DFT results

1. Mg0.625Zn0.375GeO3 (space group No. 148), random alloy: HSE06 theoretical band gap with SOC 5.20 eV
2. AgSc0.5Al0.5O2 (space group No. 166), random alloy: HSE06 theoretical band gap with SOC 3.08 eV
3. ZnTe0.111Se0.889 (space group F-43m), random alloy: HSE06 theoretical band gap with SOC 2.19 eV, theoretical band gap bowing parameter 1.29 eV, bowing parameter b (with SOC) 1.40 eV
4. AgAlS1.25Te0.75 (space group No. 122), random alloy: HSE06 theoretical band gap with SOC 2.08 eV
5. tetragonal MnAu4 (space group No. 87): r²SCAN theoretical band gap with SOC 0.00 eV
6. monoclinic AgMo6Te6 (space group No. 12): r2SCAN+rVV10 theoretical band gap with SOC 0.00 eV
7. Sr3Si0.625Ge0.375O (space group Pnma), random alloy: HSE06 theoretical band gap with SOC 0.68 eV, theoretical band gap bowing parameter 0.06 eV
8. monoclinic Ta2Te2Se (space group No. 12): r2SCAN+rVV10 theoretical band gap with SOC 0.00 eV